| formula | space group | case | functional | wavenumber of the lowest-lying optical phonon at the Brillouin zone centre (negative if imaginary) [1/cm] |
|---|---|---|---|---|
| AgGa2AsSe2 | I-4m2 | - | PET-OMat-S (machine-learned potential) | 38.88 |
| ordered Cd0.2Zn0.8O | R3m | - | DFT (PBEsol) | 36.99 |
| CuSiAsTe | R3m | - | DFT (r2SCAN) | 55.02 |
| ScTiCuGa | P4mm | - | DFT (PBEsol) | 131.2 |
| KAgSe | Cmcm | - | DFT (PBEsol) | 36.70 |
| CuAl | Pm-3m | (001) biaxial strain, ε = +2.4% | hybrid DFT (HSE06) | 237.6 |
| Mg4CuGa | I422 | (100) biaxial strain, ε = -3% | PET-MAD-S 1.6 (machine-learned potential) | 117.3 |
| CoAg3C6As6 | P-31m | - | DFT (PBEsol) | -61.65 |